Q: What does r2SCAN+rVV10 give for the band of the O-H stretch of weakly hydrogen-bonded OH bonded to Hf and Si (one mode per cell) at the reacting site after the step Hf-O-H* + TiCl4 → Hf-O-TiCl3* + HCl (earlier: HfCl4 binds at O-H and loses Cl as HCl, then H2O replaces the grafted group's Cl with OH, releasing HCl (three times)) on Q³ α-cristobalite SiO$_2$(101) surface (4.9 SiOH nm⁻²) (computational cell 1.6 nm² in area) (remark: such values missed their lab check in r2SCAN+rVV10; the product may have lower forms; rough for a hydrogen-bonded group)?
A: The anharmonicity-corrected wavenumber (Morse model) is 3331 cm^-1.

Q: What does hybrid DFT (HSE06) give for the (Si$_\text{B}$ + V$_\text{N}$) complex in h-boron nitride in P6$_3$/mmc, No. 194 (at the measured lattice, charge +1, spin 1/2, about C2 symmetry, nucleus: B with 3 N at 1.44 to 1.47 Å, 2.45 Å from the atom with the most spin, mean of 2 alike) (remark: in a test radical the isotropic part was over 25% off the all-electron value)?
A: The ¹¹B Fermi contact term A$_{iso}$ is 6.09 MHz and the b(¹¹B) (A∥ = a + 2b) is 0.96 MHz.

Q: What does RPBE//r2SCAN+rVV10 give for the reaction SiH4 → SiH3* + H* (dissociative adsorption) on bare Cu(110) surface (slab model with a 1.08 nm² lateral cell) (remark: not checked against measurements)?
A: The E$_{ads}$ before reaction (negative = bound) is 0.01 eV, the reaction energy from separated reactants to product is -0.17 eV and the reaction energy at the most stable site found, from separated reactants to product is -0.40 eV.

Q: What does PBEsol ΔSCF on r2SCAN+rVV10 geometries give for a surface N atom (bonded to 3 Ti, and to Ti of the adsorbate; level with the adsorbate-free surface's top heavy atom) beside the adsorbed product of the step N-H* + TiI4 → N-TiI3* + HI on (111) surface of TiN with a full NH overlayer where the next nitrogen layer would lie (1.08 nm⁻² coverage) (remark: its lab check passed, but had no case like this; an idealized termination; the product may have lower forms)?
A: The N 1s core-level binding energy relative to E$_F$ (calibrated against one experimental peak) is 396.38 eV and the N 1s chemical shift referenced to the substrate's own N 1s line is -1.06 eV.

Task: estimate the PBE0-D3(BJ)/SMD//B3LYP-D4 result for the oxidative reaction between the ClO⁻ ion and the Si–H bond of Si(GeH$_3$)$_3$–H (model cluster for SiGe) in aqueous medium (3 additional explicit water molecules, 1 M etchant, stepwise oxidation) (remark: this method missed its lab check).
Answer: complexation free energy at 25 °C (reactant complex minus separated reactants) 31.1 kJ mol⁻¹, free energy of the Si–O bond-forming transition state TS1 relative to the isolated reactants at 25 °C 51.4 kJ mol⁻¹, Gibbs free energy change for forming the intermediate adduct from the separated reactants at 25 °C 47.7 kJ mol⁻¹, second-transition-state Gibbs free energy relative to the reactant asymptote, H-O forms, Si-H breaks and O-Cl breaks, 25 °C 79.1 kJ mol⁻¹ and relative Gibbs energy of the post-reaction complex (25 °C, separated reactants as zero) -355.9 kJ mol⁻¹

Q: What does LAK on r2SCAN geometries give for an In atom (bonded to 6 O; 3.57 Å from the defect) at an O vacancy holding one H (charge -1; as H on metal; the missing O was bonded to 2 Ga; nearest metals Ga at 1.9 Å, Ga at 2.3 Å, Zn at 2.6 Å, Ga at 2.9 Å and Zn at 3.0 Å) in amorphous phase of In-Ga-Zn-O with 1:4:1 cation stoichiometry (remark: such values missed their lab check, which had only other elements; a learned potential made the glass; metals trap two of the electrons, and in HSE06 such forms are almost never as stable as charge +1; the sign means little, as η is near 1)?
A: The C_Q(¹¹⁵In) is 103 MHz.

Task: estimate the r2SCAN on HSE06 geometries result for the (Nb$_\text{Zr}$ + O$_\text{i}$) complex in monoclinic zirconium(IV) oxide in P2$_1$/c, No. 14 (charge -2, spin 1/2, about C1 symmetry, nucleus: Zr with 8 O at 2.08 to 2.52 Å, 3.39 Å from the atom with the most spin) (remark: hardly checked against measurements for such a metal; the isotropic part lacks core polarization; in a test radical the isotropic part was over 25% off the all-electron value).
Answer: ⁹¹Zr dipolar hyperfine term T (A∥ = a$_{iso}$ + 2T) 0.50 MHz

Task: estimate the HISS result for Fe$_\text{Ti}$ in rutile titanium(IV) oxide in P4$_2$/mnm, No. 136 (overall spin moment 4 μB when the defect charge is +2, 3 μB when it is +1) (remark: one charge is never the lowest (negative U); the spin is unsure; a lower electronic state was found; depends on the cell's size; the host also self-traps holes; such values missed their lab check).
Answer: vertical valence-band-to-defect transition energy, initial charge +2 2.04 eV

Task: estimate the DD-PBE0 on HSE06 geometries result for the (Hf$_\text{In}$ + V$_\text{In}$) complex in cubic diindium trioxide (charge -1, spin 1/2, on the In site with 6 O at a mean 2.18 Å and the In site with 6 O at a mean 2.19 Å, about C1 symmetry, nucleus: O with 4 In at 2.16 to 2.22 Å, 2.66 Å from the atom with the most spin) (remark: this charge is never the stable one).
Answer: Fermi contact hyperfine coupling a$_{iso}$ of ¹⁷O -6.09 MHz, axial component of the ¹⁷O hyperfine tensor, (A∥ − A$_{iso}$)/2 -10.5 MHz and ∫(ρ↑ − ρ↓) dV over the atom's Voronoi cell 0.057 electrons

Task: estimate the rev-vdW-DF2 result for an ordered monolayer of the carboxylic acid C7H6O2 (R-COOH → RCOO* + ½ H2, R = phenyl) on clean ZrN(100) surface (surface density 4.77 molecules per nm², 2 in each cell) (remark: this kind of calculation missed its lab check; such tilts were far too large).
Answer: mean chain tilt from the substrate normal 0.0 degrees

Q: What does PBEsol ΔSCF on r2SCAN+rVV10 geometries give for a C atom (in C11H19O2; bonded to O and 2 C; one of 2 alike) of reacted 2,2,6,6-tetramethyl-3,5-heptanedione (enol) (split into C11H19O2 (on Mo) and H (on O)) on p(2×1)-O/Mo(110) (0.5 ML, threefold hollow) (0.55 nm⁻² coverage) (remark: not checked against measurements; other products may be lower)?
A: The core-level C 1s binding-energy shift (relative to C bonded to O and 2 C in gaseous Hthd, a mean over 2 such atoms, after adding the adsorbate-free surface's work function) is -1.54 eV.

Task: estimate the ωB97M-V/SMD//B3LYP-D4 result for the cleavage of the Si–Ge bond by aqueous F⁻ in the Si(OH)$_2$F-GeH$_3$ cluster model of SiGe (explicit solvation by 3 further H2O, 1 mol dm⁻³ etchant, by an associative mechanism) (remark: this method missed its lab check; the change with temperature is unreliable; ωB97M-V's barriers for Ge and SiGe are far above those from measured etch rates).
Answer: Gibbs free energy of activation ΔG‡ at 80 °C for the greatest climb from the reactants or any previously reached minimum 42.0 kJ mol⁻¹ and log10 of the reaction rate per bond in 1/s from the Eyring equation at 80 °C with 1 M etchant 6.7

Task: estimate the ωB97X-D3(BJ) result for the bimolecular gas-phase exchange InH$_2$Cl + SiH$_4$ → InH$_3$ + SiH$_3$Cl.
Answer: first reactant's reacting In–Cl bond length 2.33 Å, first-reactant Mayer bond order for the In–Cl bond that undergoes reaction 0.96, Hirshfeld partial charge on the In atom of the first reactant 0.55 e, length of the silicon–hydrogen bond that reacts in the second reactant 1.48 Å, Si–H Mayer bond order in the second reactant (reacting bond) 0.96 and q(Si) (Hirshfeld, second reactant) 0.29 e

Q: What does LAK ΔSCF on r2SCAN geometries give for an O atom (neighbours Zn at 1.86 Å (which has 3 O), Ga at 1.86 Å (4 O), Zn at 1.95 Å (4 O); 2.97 Å from the defect) at an O vacancy holding one H (charge +1; as H on metal; the missing O was bonded to 4 Zn; nearest metals Zn at 1.8 Å, Zn at 2.1 Å, Zn at 2.7 Å, Zn at 2.8 Å and Ga at 3.5 Å) in amorphous In-Ga-Zn oxide (In:Ga:Zn = 1:3:6) (remark: not checked against measurements; a learned potential made the glass; without the cell's charged background, about 0.2 eV higher per unit of positive charge)?
A: The O 1s core-level shift (CLS) from the mean O binding energy in the pristine film is 0.23 eV.

Q: What does DD-PBE0 on HSE06 geometries give for the (Mg$_\text{Hf}$ + W$_\text{Hf}$) complex in ordered Hf$_{0.5}$Zr$_{0.5}$O$_2$ in Pc, No. 7 (polar orthorhombic phase, Hf/Zr in alternating (001) planes, q = -2, S = 1, approx. C1 symmetry)?
A: The total net spin on hafnium atoms is 0.02 electrons, the total net spin on magnesium atoms is 0.00 electrons, the total net spin on oxygen atoms is 0.41 electrons, the total net spin on tungsten atoms is 1.50 electrons and the total net spin on zirconium atoms is 0.06 electrons.

Q: What does LAK on r2SCAN+rVV10 geometries give for 2H-MoTe$_2$ (space group P63/mmc) with Se replacing 1% of the Te atoms (2.6×10²⁰ cm⁻³) (non-SOC calculation, bulk layered phase, ordered array of charge-neutral dopants, undoped lattice constants from r2SCAN+rVV10) (remark: not checked against measurements)?
A: The root-mean-square matrix element for electron scattering by dopants, multiplied by the cell volume, at wavevector transfer 0.71 Å⁻¹ and 0.00 eV from the band edge is 14 eV Å³.

Q: What does HSE06 on r2SCAN+rVV10 geometries give for parallel-stacked bilayer GaS in the AbbA BccB configuration (biaxial strain of -4%, stacking sequence read from the bottom up, capital letters denote anions) (remark: not checked against measurements)?
A: The average electrostatic potential at the top-layer atoms relative to the bottom-layer atoms is -9.9 mV.

Task: estimate the DFT (r2SCAN) result for an O atom (bonded to 2 In and 2 Zn; 2.88 Å from the defect) at an O vacancy holding two H (charge 0; as two H on metals; the missing O was bonded to 3 In and 1 Zn; nearest metals In at 2.1 Å, In at 2.1 Å, Zn at 2.3 Å, In at 2.5 Å and Zn at 2.9 Å) in amorphous phase of In-Ga-Zn-O with 3:1:1 cation stoichiometry (remark: not checked against measurements; a learned potential made the glass; with the core hole its sign may differ).
Answer: O 1s binding energy shift in the initial-state approximation, relative to the O mean in the pristine film -0.12 eV and initial-state O 1s core-level binding energy shift relative to the same atom in the defect-free structure -0.04 eV

Q: What does LAK on r2SCAN geometries give for a Ga atom (bonded to 4 O; 3.69 Å from the defect) at an O vacancy (charge 0; the missing O was bonded to 2 In and 2 Ga; nearest metals Ga at 1.8 Å, In at 1.9 Å, Ga at 2.4 Å, In at 2.6 Å and Ga at 3.4 Å) in low-density a-InGaZnO$_4$ model with ρ = 5.53 g·cm⁻³ (remark: such values missed their lab check; a learned potential made the glass)?
A: The nuclear quadrupole coupling constant C_Q of ⁷¹Ga is 20.3 MHz.

Q: What does HSE06 on r2SCAN geometries give for an O atom (bonded to 2 Ga and 1 Zn; 3.60 Å from the defect) at an O vacancy holding one H (charge -1; as H on metal; the missing O was bonded to 1 In, 1 Ga and 1 Zn; nearest metals Ga at 1.8 Å, Zn at 2.1 Å, In at 2.6 Å, Zn at 3.0 Å and Ga at 3.2 Å) in amorphous phase of In-Ga-Zn-O with 1:2:1 cation stoichiometry (remark: such values missed their lab check; a learned potential made the glass; it may ionize in a larger cell; metals trap two of the electrons, and in HSE06 such forms are almost never as stable as charge +1)?
A: The electric quadrupole coupling constant C_Q of the O-17 nucleus is 5.67 MHz.

Q: What does RPBE//rev-vdW-DF2 give for TaI5 adsorbed on Al-terminated Al3Ta(110) precovered with 17.2 Al per nm² (1.4 nm² cell) (remark: the same calculation in rev-vdW-DF2 missed its lab check on clean surfaces; the surface itself rearranges)?
A: The ΔE$_{ads}$ (negative for stable adsorption) is -0.45 eV.

Q: What does rev-vdW-DF2//r2SCAN+rVV10 give for the etch step CF4(g) → CF3 (near the surface, with no covalent bond to it) + F (on 3 Co) (CF4 breaking its C-F bond) on bare Co(0001) (0.84 nm² cell) (remark: not checked against measurements)?
A: The E$_{ads}$ before reaction (negative = bound) is -0.13 eV and the reaction energy relative to the separated reactants is 1.28 eV.

Q: What does hybrid DFT (HSE06) give for S on N's site in wurtzite AlN in P63mc (net spin 0 μB at charge +1 and 1 μB at charge 0)?
A: The ε(+1/0) − E$_v$ is 5.29 eV and the E$_c$ − ε(+1/0) is 0.30 eV.

Q: What does DFT (r2SCAN) give for Cu$_\text{Si}$ in sinoite (disilicon dinitride oxide) (overall spin moment 4 μB when the defect charge is +1, 3 μB when it is 0) (remark: one charge would lose its carrier to a band; such barriers missed their lab check, and real ones can be far lower)?
A: The classical barrier to hole trapping by the defect in charge state 0, from configuration-coordinate curves is 0.19 eV.

Task: estimate the HISS result for Na on Ga's site in β-Ga2O3 in C2/m (on the Ga site with 6 O neighbours at a mean 2.00 Å, net spin 2 μB at charge +2 and 1 μB at charge +1) (remark: the host also self-traps holes; such barriers missed their lab check, and real ones can be far lower).
Answer: classical barrier to hole trapping by the defect in charge state +1, from configuration-coordinate curves 0.01 eV and Marcus activation energy for hole capture by the defect in charge state +1 0.01 eV

Task: estimate the hybrid DFT (HSE06) result for interstitial O near the interface of SiO$_2$ on the polar faces of Al$_{0.25}$Ga$_{0.75}$N (2.4 Å into the Al0.25Ga0.75N from interface 2, the N face, (000-1), of Al0.25Ga0.75N against SiO2, bonded to 2 Al + 2 Ga at charge +2, bonded to 2 Al + 1 Ga at charge -2) (remark: one site in one model; a metastable level; includes a wider rearrangement of the stack; the defect moves or rebonds away from this site; its depth differs with its charge; this method missed its lab check).
Answer: trap energy E$_T$ − E$_V$ for the +2/+1 transition, with respect to the Al$_{0.25}$Ga$_{0.75}$N valence band 1.65 eV, depth of the (+2/+1) level below the Al$_{0.25}$Ga$_{0.75}$N conduction band minimum 2.07 eV, ε(+2/+1) − E$_{VBM}$, a-SiO$_2$ 2.55 eV, E$_{CBM}$(a-SiO$_2$) − ε(+2/+1) 4.92 eV, trap energy E$_T$ − E$_V$ for the +1/0 transition, with respect to the Al$_{0.25}$Ga$_{0.75}$N valence band 1.45 eV and depth of the (+1/0) level below the Al$_{0.25}$Ga$_{0.75}$N conduction band minimum 2.27 eV

Q: What does TASK on r2SCAN geometries give for P-site-doped GaP (F-43m) with 3.9×10²⁰ Se atoms per cm³ (1.56% of that sublattice) (neutral dopants in a periodic supercell, undoped r2SCAN lattice parameters, without SOC) (remark: the same calculation in HSE06 missed its lab check; the sampled k-points may miss some valleys)?
A: The optical effective mass of the undoped host with the same number of electrons added in a jellium background is 0.359 m0 and the Drude plasma frequency of the pristine host with the same electron concentration and a uniform compensating background is 1.22 eV.

Q: What does ωB97X-D3(BJ) give for the gas-phase ligand exchange Co(Me-amd)2 + BH3 → CoH(Me-amd) + BH2N(C(CH3)(NCH3))(CH3) (Me-amd: N,N'-dimethylacetamidinate)?
A: The r_Co–H (new bond in product 1) is 1.59 Å, the Mayer bond order of the new Co-H bond in the first product is 0.96, the Hirshfeld atomic charge of cobalt in product 1 is 0.35 e, the r_B–N (new bond in product 2) is 1.60 Å, the Mayer bond order of the new B-N bond in the second product is 1.62 and the q$_{Hirshfeld}$(B) in product 2 is 0.03 e.

Task: estimate the DFT (r2SCAN) result for the (Hf$_\text{La}$ + O$_\text{i}$) complex in hexagonal lanthanum sesquioxide (charge -1, C3 but nearly C3v symmetry, local vibrational mode: the 3rd highest of 4, mostly of atoms other than the defect's O, 2-fold degenerate) (remark: its lab check passed, but had no case like this; the structure may be metastable in r2SCAN; may lie within the host's longitudinal optical band).
Answer: mode frequency (harmonic) 560 cm^-1 and harmonic frequency from the reduced set of displacements used to compare functionals 562 cm^-1

Task: estimate the PBEsol on HSE06 geometries result for an O vacancy with added 2 F (charge 0; 2.4 Å into the amorphous Al2O3 from the interface; nearest its centre are F at 1.8 Å, O at 1.8 Å and Al at 1.8 Å) in a stack of a-Al$_2$O$_3$/a-InGaZnO$_4$ stack (remark: atoms' shifts narrowly missed their lab check; one small model of the interface).
Answer: initial-state contribution to the defect-induced O 1s binding-energy shift of an atom 1.8 Å from the defect's center -0.11 eV, initial-state contribution to the defect-induced Al 2p binding-energy shift of an atom 1.8 Å from the defect's center 0.32 eV, initial-state contribution to the defect-induced O 1s binding-energy shift of an atom 2.0 Å from the defect's center -0.20 eV, initial-state contribution to the defect-induced Al 2p binding-energy shift of an atom 2.9 Å from the defect's center 0.39 eV, initial-state contribution to the defect-induced O 1s binding-energy shift of an atom 3.1 Å from the defect's center 0.09 eV and initial-state contribution to the defect-induced Ga 2p binding-energy shift of an atom 3.1 Å from the defect's center 0.34 eV

Q: What does LAK ΔSCF on r2SCAN geometries give for an O atom (of a hydroxyl; neighbours Ga at 1.84 Å (which has 4 O), Ga at 1.89 Å (5 O); H at 1.027 Å; 1.03 Å from the defect) at interstitial H (charge +1; as a hydroxyl; nearest metals Ga at 2.3 Å, Ga at 2.5 Å, In at 2.8 Å, Ga at 2.8 Å and In at 3.3 Å) in amorphous indium-gallium oxide (1:5 In:Ga) (remark: a learned potential made the glass; includes a lasting rearrangement of the glass; without the cell's charged background, about 0.2 eV higher per unit of positive charge)?
A: The O 1s core-level shift (CLS) from the mean O binding energy in the pristine film is 1.12 eV.

Task: estimate the DD-RSH-CAM result for Sn$_\text{Se}$ in ordered Mg$_{0.5}$Zn$_{0.5}$Se in P$\bar{4}$m2, No. 115 (atomically ordered alloy).
Answer: ε(+1/0) − E$_v$ 1.78 eV, E$_c$ − ε(+1/0) 1.97 eV, ε(0/-1) − E$_v$ 2.57 eV and E$_c$ − ε(0/-1) 1.18 eV